Computed values

Q: What does r2SCAN+rVV10 give for a film of cubic CaS(100) on rhombohedral SmSI(0001)?
A: The work of interfacial separation is 0.25 J m⁻², the closest atomic contact across the interface is 3.44 Å and the interface dipole barrier is 0.21 eV.

Task: estimate the r2SCAN+rVV10 result for a film of hexagonal Cr2AlC(0001) on orthorhombic YGe3(001).
Answer: work of interfacial separation 3.40 J m⁻², closest atomic contact across the interface 2.31 Å and junction contact potential 0.65 eV

Task: estimate the r2SCAN+rVV10 result for a film of cubic BP(100) on orthorhombic SrIn2O4(001).
Answer: work of interfacial separation 2.09 J m⁻², closest atomic contact across the interface 1.40 Å and interface dipole barrier 1.73 eV

Q: What does r2SCAN+rVV10 give for R-3c RhF3(10-14) on I4/mmm Ba2HfS4(001)?
A: The work of interfacial separation is 1.85 J m⁻², the closest atomic contact across the interface is 2.29 Å and the interface dipole barrier is 3.41 eV.

Q: What does r2SCAN+rVV10 give for a film of cubic HfIr3(100) on tetragonal Ba3In2O6(001) (remark: this method failed a lab check: work of separation)?
A: The work of interfacial separation is 1.96 J m⁻².

Q: What does r2SCAN+rVV10 give for P6/mmm YB2(11-20) on Fm-3m PbS(100) (remark: this method failed a lab check: work of separation)?
A: The work of interfacial separation is 1.75 J m⁻².

Q: What does r2SCAN+rVV10 give for a film of tetragonal Zr9S2(001) on cubic MgS(100) (remark: this method failed a lab check: work of separation)?
A: The work of interfacial separation is 1.48 J m⁻².

Q: What does r2SCAN+rVV10 give for Na(110) deposited on corundum-type Al2O3(0001) (remark: this method failed its lab check)?
A: The work of separation (WoS) is 1.12 J m⁻², the effective work of adhesion min(W_sep, 2γ_metal) is 0.53 J m⁻² and the contact angle θ is 0 deg.

Q: What does r2SCAN+rVV10 give for Ru(0001) deposited on YPO4(100) (remark: this method failed a lab check: a work of adhesion's change between two substrates)?
A: The work of separation (WoS) is 1.01 J m⁻², the effective work of adhesion min(W_sep, 2γ_metal) is 1.01 J m⁻² and the contact angle θ is 134 deg.

Q: What does r2SCAN+rVV10 give for a film of cubic Nb3Sn(100) on cubic CdO(100) (remark: this method failed a lab check: work of separation)?
A: The work of interfacial separation is 2.56 J m⁻².

Task: estimate the r2SCAN+rVV10 result for Pm-3n Nb3Sn(100) on Pm-3m YbIn(100).
Answer: work of interfacial separation 2.92 J m⁻², closest atomic contact across the interface 2.82 Å and junction contact potential -0.40 eV

Q: What does r2SCAN+rVV10 give for a film of orthorhombic LiB3O5(100) on triclinic HfZrO4(001) [baddeleyite (001)]?
A: The work of interfacial separation is 1.11 J m⁻², the closest atomic contact across the interface is 1.46 Å and the interface dipole barrier is 0.21 eV.

Q: What does r2SCAN+rVV10 give for Sb(0001) deposited on SrMoO4(001) (remark: this method failed a lab check: a work of adhesion's change between two substrates)?
A: The work of separation (WoS) is 0.30 J m⁻², the effective work of adhesion min(W_sep, 2γ_metal) is 0.30 J m⁻² and the contact angle θ is 91 deg.

Task: estimate the r2SCAN+rVV10 result for a film of tetragonal NbIr(101) on tetragonal GeO2(110) (remark: this method failed a lab check: work of separation).
Answer: work of interfacial separation 1.95 J m⁻²

Q: What does r2SCAN+rVV10 give for a film of cubic BaNbO3(111) on rhombohedral Bi2Te3(0001) (remark: this method failed a lab check: work of separation)?
A: The work of interfacial separation is 1.53 J m⁻².

Task: estimate the r2SCAN+rVV10 result for a film of rhombohedral MoS2(0001) on tetragonal Zn3P2(101).
Answer: work of interfacial separation 0.40 J m⁻², closest atomic contact across the interface 2.50 Å and interface dipole barrier 0.08 eV

Q: What does r2SCAN+rVV10 give for a film of cubic V(110) on orthorhombic MoO3(100) (remark: this method failed a lab check: work of separation)?
A: The work of interfacial separation is 3.98 J m⁻².

Task: estimate the r2SCAN+rVV10 result for a film of rhombohedral Pt3Te4(0001) on trigonal Te(10-10) (remark: this method failed a lab check: work of separation).
Answer: work of interfacial separation 0.32 J m⁻²

Task: estimate the r2SCAN+rVV10 result for a film of cubic HoRh(110) on cubic GeTe(110) (remark: this method failed a lab check: work of separation).
Answer: work of interfacial separation 2.14 J m⁻²

Q: What does r2SCAN+rVV10 give for a film of rhombohedral RbPrSe2(0001) on monoclinic ZrMo2O8(20-1)?
A: The work of interfacial separation is 0.34 J m⁻², the closest atomic contact across the interface is 2.80 Å and the interface dipole barrier is -3.06 eV.

Q: What does r2SCAN+rVV10 give for a film of orthorhombic KAuO2(010) on orthorhombic FeSe2(101)?
A: The work of interfacial separation is 0.29 J m⁻², the closest atomic contact across the interface is 3.35 Å and the interface dipole barrier is -1.52 eV.

Task: estimate the r2SCAN+rVV10 result for a film of rhombohedral Ba2NF(10-14) on tetragonal In2S3(001).
Answer: work of interfacial separation 1.14 J m⁻² and closest atomic contact across the interface 2.26 Å

Q: What does r2SCAN+rVV10 give for a film of cubic NiAl(110) on monoclinic BaBiO3(10-1) (remark: this method failed a lab check: work of separation)?
A: The work of interfacial separation is 2.66 J m⁻².

Q: What does r2SCAN+rVV10 give for a film of tetragonal MoSi2(001) on orthorhombic SrY2O4(001) (remark: this method failed a lab check: work of separation)?
A: The work of interfacial separation is 1.69 J m⁻².

Task: estimate the r2SCAN+rVV10 result for a film of orthorhombic Ag3Sn(001) on hexagonal Sm(0001).
Answer: work of interfacial separation 2.38 J m⁻², closest atomic contact across the interface 3.05 Å and junction contact potential 1.00 eV

Q: What does r2SCAN+rVV10 give for Pnma NiSi(001) on Immm K2PtS2(011) (remark: this method failed a lab check: work of separation)?
A: The work of interfacial separation is 0.74 J m⁻².

Q: What does r2SCAN+rVV10 give for a film of hexagonal BN(0001) on tetragonal ZrO2(101)?
A: The work of interfacial separation is 0.63 J m⁻², the closest atomic contact across the interface is 1.51 Å and the interface dipole barrier is 0.07 eV.

Task: estimate the r2SCAN+rVV10 result for a film of tetragonal AgYTe2(100) on orthorhombic LaYO3(100).
Answer: work of interfacial separation 0.77 J m⁻², closest atomic contact across the interface 2.03 Å and interface dipole barrier 1.45 eV

Task: estimate the r2SCAN+rVV10 result for Co(0001) deposited on Zr-terminated SrZrO3(101) (remark: this method failed a lab check: a work of adhesion's change between two substrates).
Answer: work of separation (WoS) 1.52 J m⁻², effective work of adhesion min(W_sep, 2γ_metal) 1.52 J m⁻² and contact angle θ 114 deg

Q: What does r2SCAN+rVV10 give for Fm-3m SrSe(100) on Fd-3m Lu2Ti2O7(100)?
A: The work of interfacial separation is 0.66 J m⁻², the closest atomic contact across the interface is 2.32 Å and the interface dipole barrier is -0.78 eV.

Q: What does r2SCAN+rVV10 give for Al(001) deposited on Pd2Si(11−21) (remark: this method failed its lab check)?
A: The work of separation (WoS) is 2.79 J m⁻², the effective work of adhesion min(W_sep, 2γ_metal) is 2.39 J m⁻² and the contact angle θ is 0 deg.

Q: What does r2SCAN+rVV10 give for a film of hexagonal InN(10-10) on tetragonal LiOH(001)?
A: The work of interfacial separation is 0.97 J m⁻², the closest atomic contact across the interface is 1.61 Å and the interface dipole barrier is 2.84 eV.